First-principles data

ZnO, Ni-on-Zn substitution, in its lowest form at each charge by r2SCAN (remark: not checked against measurements) -> lowest principal value of the elastic dipole (positive if it expands the crystal) (charge +1, Fermi level at the valence band top) 0.0 eV, middle principal value of the elastic dipole (positive if it expands the crystal) (charge +1, Fermi level at the valence band top) 0.7 eV, highest principal value of the elastic dipole (positive if it expands the crystal) (charge +1, Fermi level at the valence band top) 0.7 eV
zincblende AlP, Zr-on-Al substitution by DD-RSH-CAM (remark: this method missed its lab check on levels) -> zero phonon line (hole capture at charge 0) 1.95 eV, relaxation energy (hole capture at charge 0) 0.15 eV, mean phonon energy (hole capture at charge 0) 49 meV, lower bound on the Huang Rhys factor (hole capture at charge 0) 3.0, classical barrier to nonradiative capture (hole capture at charge 0) 5.55 eV, emission peak if radiative (hole capture at charge 0) 1.80 eV
amorphous In-Ga-Zn-O (In:Ga:Zn = 1:1:4), O atom (bonded to 1 In, 1 Ga and 2 Zn; 2.99 Å from the defect) at an O vacancy holding one H (charge -1; as H on metal; the missing O was bonded to 1 In, 1 Ga and 1 Zn; nearest metals Ga at 2.0 Å, In at 2.1 Å, Zn at 2.4 Å, In at 3.2 Å and Zn at 3.5 Å) by r2SCAN (remark: not checked against measurements; a learned potential made the glass; it may ionize in a larger cell; metals trap two of the electrons, and in HSE06 such forms are almost never as stable as charge +1; without the cell's charged background, about 0.2 eV higher per unit of positive charge; with the core hole its sign may differ) -> initial-state O 1s binding-energy shift (relative to its element's mean in the defect-free film) -0.13 eV, initial-state O 1s binding-energy shift (relative to the same atom without the defect) -0.11 eV
amorphous In-Ga-Zn-O (In:Ga:Zn = 5:1:6), Zn atom (bonded to 4 O at 1.95 to 2.06 Å), defect-free, quenched sample 4 by r2SCAN (remark: such values missed their lab check; a learned potential made the glass) -> quadrupole coupling C_Q of ⁶⁷Zn -20.1 MHz, field-gradient asymmetry η 0.28
Pca2₁ ZrO2 with 6.25% Nb on cation sites and 3.12% N on anion sites, stress-free, one quasi-random Zr30Nb2O62N2 cell, single domain, axis 1 the long one and 3 along the polarization as counted from fluorite by PBEsol (remark: not checked against measurements) -> piezoelectric constant e33 -1.56 C/m², piezoelectric constant e31 -1.90 C/m², piezoelectric constant e32 -2.00 C/m², piezoelectric constant e15 -0.35 C/m², piezoelectric constant e24 0.86 C/m²
Al at the Ir(111)/bcc Ta(110) coincidence interface, one solute atom per 0.77 nm², matched at 6:5 surface cells, rotated by 19.5°, Ta strained by 0.8% and -1.3% by r2SCAN (remark: this method missed its lab check; an idealized interface, with no sites tried inside the Ta; the conductor would break within itself first) -> Rice-Wang change in the work of separation per solute atom (negative if embrittling) (solute on the Ir fracture surface) -0.37 eV, change in the work of separation per area (solute on the Ir fracture surface) -0.08 J/m²
clean surface of InGaZnO4 in the amorphous phase, Pt atom (bonded to 8 C) of intact adsorbed Pt(MeCp)Me3, coverage 0.86 per nm² by PBEsol ΔSCF on r²SCAN+rVV10 geometries (remark: not checked against measurements; one small patch, and a learned potential made the glass; less sure for a transition metal in a compound) -> core-level Pt 4f7/2 binding-energy shift (relative to Pt bonded to 8 C in gaseous Pt(MeCp)Me3) 0.58 eV
amorphous In-Ga-Zn oxide (In:Ga:Zn = 2:1:1), defect-free by HSE06 on r²SCAN geometries (remark: such values missed their lab check; a learned potential made the glass) -> mean size of the quadrupole coupling C_Q of ⁶⁷Zn (highest of 7 quenched samples) 26.8 MHz, scatter (1σ) of the mean size of the quadrupole coupling C_Q of ⁶⁷Zn (over 7 quenched samples) 2.4 MHz, mean size of the quadrupole coupling C_Q of ⁷¹Ga (mean over 7 quenched samples) 16.5 MHz, mean size of the quadrupole coupling C_Q of ⁷¹Ga (lowest of 7 quenched samples) 14.4 MHz, mean size of the quadrupole coupling C_Q of ⁷¹Ga (highest of 7 quenched samples) 17.8 MHz, scatter (1σ) of the mean size of the quadrupole coupling C_Q of ⁷¹Ga (over 7 quenched samples) 1.2 MHz
(0001) surface of β-Si3N4 bearing 6.0 NH2 and 6.0 NH per square nanometer, band of the antisymmetric N-H stretch of weakly hydrogen-bonded NH2 bonded to Si (3 modes per cell) at the reacting site before the step N-H* + Hf(OMe)4 → N-Hf(OMe)3* + MeOH, 1.5 nm² cell by r²SCAN+rVV10 -> mean length of the stretching bonds 1.011 Å, Cartesian force constant between the bond's two atoms (along the bond) 41.8 eV/Å², hydrogen-bond length from H to N 2.24 Å
the reaction (CH3)2NNH2* → N(CH3)2* + NH2* on Ir(111) precovered with 11.6 F per nm², 1.03 nm² cell by rev-vdW-DF2 (remark: this method missed its lab check on clean surfaces' barriers; any barrier to entering the layer is left out) -> energy of the transition state relative to the gas-phase reactant -3.11 eV
Ru(CH3)F4* + H* → RuF4* + CH4* on Al-terminated RuAl(100) by rev-vdW-DF2 (remark: this method missed its lab check; the saddle is only one stage's, and another may be higher; a much lower path may exist; DFT didn't follow the whole path) -> activation barrier from the separately adsorbed reactants 1.37 eV
NiSi in Pnma, freestanding 1.84 nm (010) film, 11 atomic layers, with 3.5 H atoms/nm² adsorbed in an ordered layer on the top face, 300 K, current along [001] by PBEsol on rescaled r²SCAN geometries (remark: not checked against measurements) -> ballistic conductance per width (Fermi level shifted by -0.2 eV) 8.26 G₀/nm, ballistic conductance per width (Fermi level shifted by -0.1 eV) 8.31 G₀/nm, ballistic conductance per width (Fermi level shifted by +0.1 eV) 7.63 G₀/nm, ballistic conductance per width (Fermi level shifted by +0.2 eV) 7.55 G₀/nm
cleavage of the Si–O bond by aqueous OH⁻ in the Si(OH)3-OSi(OH)F2 cluster model of SiO2, 3 further explicit waters, etchant at 1 mol/L, associative path by ωB97M-V/SMD//B3LYP-D4 (remark: this method missed its lab check) -> gas-phase electronic part of the Gibbs energy barrier at 25 °C 58.8 kJ/mol, continuum solvation part of the Gibbs energy barrier at 25 °C 10.5 kJ/mol, zero-point part of the Gibbs energy barrier at 25 °C -5.1 kJ/mol, thermal enthalpy part of the Gibbs energy barrier at 25 °C -4.7 kJ/mol, entropic (-TΔS) part of the Gibbs energy barrier at 25 °C 10.1 kJ/mol
amorphous In-Zn-O with In:Zn = 1:1, O atom (bonded to 3 In; 2.57 Å from the defect) at an O vacancy (charge 0; the missing O was bonded to 4 In; nearest metals In at 1.7 Å, In at 2.2 Å, In at 2.3 Å, In at 2.6 Å and Zn at 3.1 Å) by HSE06 on r²SCAN geometries (remark: such values missed their lab check; a learned potential made the glass; includes a lasting rearrangement of the glass) -> quadrupole coupling C_Q of ¹⁷O 5.15 MHz
breakup of surface-bound SiFI2 into surface-bound SiFI and I fragments on (021)-oriented, Si-terminated C49 TiSi2 (crystal axes chosen so that a < c < b) by harmonic transition-state theory on RPBE//rev-vdW-DF2 (remark: no saddle, as the path falls straight to the products) -> log10 of the forward rate constant in s⁻¹ (200 °C) 10.7, log10 of the forward rate constant in s⁻¹ (300 °C) 11.0, log10 of the forward rate constant in s⁻¹ (400 °C) 11.2, log10 of the backward rate constant in s⁻¹ (300 °C, per site at unit coverages) 4.5
gas-phase silylation reaction TiF4 + SiH4 → Ti(SiH3)F3 + HF by PW6B95-D3(BJ)//ωB97X-D3(BJ) (remark: not checked against measurements) -> activation enthalpy at 298 K (from separated reactants, singlet path) 203.5 kJ/mol
(110)-oriented AuAl2 (calcium fluoride structure) with adsorbed chlorine at one atom per surface cell, 153 Å² surface cell by r²SCAN + Boltzmann transport (remark: this method missed its lab check on pure metals; the bare face reconstructs in this cell) -> diffuseness 1 - p of electron scattering (share of drift momentum lost, 0 if specular) 0.384, added resistivity times thickness per surface of a thick film (averaged over current directions) 6.82 μΩ cm nm, added resistivity times thickness per surface of a thick film (current along [1-10]) 5.10 μΩ cm nm, added resistivity times thickness per surface of a thick film (current along [001]) 8.48 μΩ cm nm, diffuse-scattering cross-section per defect 15.3 Å², rise in resistivity times thickness over the clean surface's, scaled to one defect per nm² 2.71 μΩ cm nm
H/Si(110) (1 ML, one H on each top Si), C atom (in C5H9O2; bonded to 3 H and C; one of 2 alike) of reacted acetylacetone (enol) (turned into C5H9O2 (with H from the slab, on Si)), coverage 0.80 per nm² by PBEsol ΔSCF on r²SCAN+rVV10 geometries (remark: other products may be lower) -> core-level C 1s binding energy (from the vacuum level of the adsorbate-free surface, calibrated to one measured line) 289.48 eV
fluorinated α-Al2O3(0001) with 10.2 F/nm², reaction Al* + 3 F* + 3 Si(CH3)3(OCH3)(g) → Al vacancy + Al(OCH3)3(g) + 3 SiF(CH3)3(g) at a top Al atom (originally bonded to 3 F and 3 O), in a rebuilt form of the surface, 1.37 nm² cell by r²SCAN+rVV10 (remark: this method missed its lab check on which materials etch; the starting site has a lower form; the surface has many rebuilt forms, and lower ones may exist) -> overall reaction energy per atom removed 4.65 eV
amorphous In-Ga-Zn-O (In:Ga:Zn = 5:1:3), O atom (bonded to 1 In, 1 Ga and 1 Zn; 2.44 Å from the defect) at interstitial H (charge +1; as a hydroxyl; nearest metals Zn at 2.3 Å, In at 2.6 Å, In at 2.7 Å, In at 2.7 Å and Zn at 3.0 Å) by r2SCAN (remark: not checked against measurements; a learned potential made the glass; without the cell's charged background, about 0.2 eV higher per unit of positive charge; with the core hole its sign may differ) -> initial-state O 1s binding-energy shift (relative to its element's mean in the defect-free film) 0.42 eV, initial-state O 1s binding-energy shift (relative to the same atom without the defect) 0.29 eV
bare Cu(111), inhibitor layer of 1,2,4-triazole (bound by triazole → C2H2N3* + ½ H2), 1.48 nm² cell by r²SCAN+rVV10 (remark: this method missed its lab check on layers' densities and losses) -> saturation coverage (until sites run out or further molecules gain over 0.5 eV less than the first) 5.4 molecules per nm²
Mo_i in amorphous Ni60Nb40, relaxed from the largest voids, mean over sites by r2SCAN (remark: a learned potential made the glass) -> Bader charge of Mo (at rest) 0.03 e, Bader volume of Mo (at rest) 15.7 Å³, magnetic moment of Mo (at rest) 0.0 μB, distance from Mo to its nearest atom (at rest) 2.44 Å
HF on clean Mo(110), coverage 0.89 per nm², reacted: split into F (on Mo) and H (on Mo), 1 F-H bond opened by RPBE (remark: the same calculation in r2SCAN+rVV10 missed its lab check; other products may be lower) -> reactive adsorption energy from the gas (negative if exothermic) -1.53 eV
As adatom on freestanding 1L β-arsenene by rev-vdW-DF2 (remark: depends on the cell's size; not checked against measurements) -> formation energy when neutral (from solid As) 1.50 eV, formation energy when neutral (with As from the monolayer itself) 1.37 eV